Simulation summary

When Cu(P(CH3)3)(acac) adsorbed on Al-terminated θ-CuAl2(001) precovered with 16.4 H per nm² (1.83 nm² cell, acac: acetylacetonate) is calculated with rev-vdW-DF2 (remark: this method missed its lab check on clean surfaces; the surface itself rearranges; a bond is so stretched that an adsorbate may be little more than its pieces; the layer rearranges into a higher form than its reference, and a lower one may exist; an adsorbed state may be short-lived; it may split as it lands; may include a further rebuilding of the surface; the clean surface was searched harder than the layer), the change in adsorption energy from the clean surface (positive if weaker) is 1.67 eV. When OH adsorbed on Mo(110) precovered with 2.3 (EtCp) per nm² (1.75 nm² cell) is calculated with RPBE//rev-vdW-DF2 (remark: the same calculation in rev-vdW-DF2 missed its lab check on clean surfaces; the clean surface's cell may differ in width), the change in adsorption energy from the clean surface (positive if weaker) is 0.38 eV.